With r²SCAN, we obtain for MAB phase AlMn₂B₂ a density of 5.49 g/cm³, a cohesive energy of 4.88 eV/atom and a states at Fermi level of 0.355 per eV per atom.
With r2SCAN+rVV10, we obtain for Bi4SeS5 (C2/m) a density of 6.33 g/cm³, an energy above competing phases of 102 meV/atom and a cohesive energy of 3.15 eV/atom.
Experiment gives RuTe2 (pyrite, Pa-3) a density of 9.066 g/cm³. With r²SCAN, we obtain for marcasite-type RuTe₂ (spin-restricted) a density of 8.53 g/cm³ and a cohesive energy of 4.01 eV/atom.
With r2SCANh, we obtain for GaY₅Se₅ (C2/m) a density of 5.15 g/cm³ and an energy above competing phases of 21 meV/atom.
Calculations on BeCdGe2P4 (I-4) with r²SCAN yield a density of 4.08 g/cm³, an energy above competing phases of 42 meV/atom and a cohesive energy of 3.49 eV/atom.
Calculations on Nb₁₅YB₁₆ (Cmm2) with r²SCAN yield a density of 7.37 g/cm³, an energy above competing phases of 50 meV/atom, a cohesive energy of 7.02 eV/atom and a states at Fermi level of 0.18 per eV per atom.
Calculations on ZrLiGe (P4/nmm) with r²SCAN yield a density of 5.38 g/cm³, an energy above competing phases of 7 meV/atom, a cohesive energy of 4.38 eV/atom and a states at Fermi level of 0.48 per eV per atom.
As measured, HgAg4Ge2S7 (Cc) has a density of 5.321 g/cm³ (monoclinic, X-ray density). Calculations on HgAg₄Ge₂S₇ (Cc) with r²SCAN yield a density of 5.24 g/cm³, an energy above competing phases of 3 meV/atom and a cohesive energy of 3.18 eV/atom.
With r²SCAN, we obtain for In₁₈Zr₃₆N₁₈F (P6̄m2) (spin-restricted) a density of 7.38 g/cm³, a cohesive energy of 5.83 eV/atom and a states at Fermi level of 0.396 per eV per atom.
Calculations on Ni₃Sr₄O₉ (P321) with r²SCAN yield a density of 5.57 g/cm³, an energy above competing phases of 2 meV/atom and a cohesive energy of 5.05 eV/atom.
Calculations on BiNaTe₂ (R3̄m) with r²SCAN yield a density of 6.13 g/cm³, an energy above competing phases of -57 meV/atom and a cohesive energy of 2.62 eV/atom.
Calculations on Mn₅Ge₃ (P6₃/mcm) with r²SCAN yield a density of 7.30 g/cm³, an energy above competing phases of -32 meV/atom, a cohesive energy of 3.67 eV/atom and a states at Fermi level of 0.41 per eV per atom.
Calculations on PtGe₂ (Pnnm) with GGA-PBEsol yield a density of 10.80 g/cm³, an energy above competing phases of -11 meV/atom and a states at Fermi level of 0.34 per eV per atom.
With r2SCAN+rVV10, we obtain for Sn₂K₂S₃ (P2₁/c) a density of 3.41 g/cm³, an energy above competing phases of 38 meV/atom and a cohesive energy of 3.49 eV/atom.
In experiments on ZnS (F-43m), the density is 4.079 g/cm³ (sphalerite) and the cohesive energy is 3.17 eV per atom (sphalerite). Calculations on zinc-blende ZnS (F-43m) with r2SCAN+rVV10 yield a density of 4.18 g/cm³, an energy above competing phases of -571 meV/atom and a cohesive energy of 3.35 eV/atom.
Calculations on MgCsI₃ (P6₃/mmc) with r2SCAN+rVV10 yield a density of 4.45 g/cm³, an energy above competing phases of -16 meV/atom and a cohesive energy of 2.85 eV/atom.
Measurements on NbN0.75 (alloy, γ, I4/mmm) find a density of 8.32 g/cm³ (pycnometric). With r²SCAN, we obtain for gamma-Nb4N3 (I4/mmm) a density of 8.25 g/cm³, an energy above competing phases of 80 meV/atom, a cohesive energy of 6.85 eV/atom and a states at Fermi level of 0.36 per eV per atom.
Calculations on Sr15Cu8MgIr8O48 (P1) with r2SCAN+U yield a density of 7.01 g/cm³ and an energy above competing phases of 28 meV/atom.
With r²SCAN, we obtain for Au₆Ca (C2/c) a density of 14.90 g/cm³, an energy above competing phases of -10 meV/atom, a cohesive energy of 3.62 eV/atom and a states at Fermi level of 0.30 per eV per atom.
With r²SCAN, we obtain for VZrCrTe₄ (Cm) a density of 6.30 g/cm³, a cohesive energy of 3.97 eV/atom and a states at Fermi level of 0.25 per eV per atom.
With GGA-PBEsol, we obtain for Pt₂Ni₁₂Si₇ (P6̄) a density of 9.12 g/cm³, an energy above competing phases of 51 meV/atom and a states at Fermi level of 0.49 per eV per atom.
With r2SCAN+rVV10, we obtain for AuInSe2 (I-42m) a density of 7.02 g/cm³, an energy above competing phases of 11 meV/atom and a cohesive energy of 3.37 eV/atom.
Calculations on Sn₂Ca₅As₆ (Pbam) with r2SCAN+rVV10 yield a density of 4.46 g/cm³, an energy above competing phases of -16 meV/atom and a cohesive energy of 3.85 eV/atom.
Calculations on BiLi₂Na (P3̄m1) with r2SCAN+rVV10 yield a density of 4.29 g/cm³ and a cohesive energy of 2.31 eV/atom.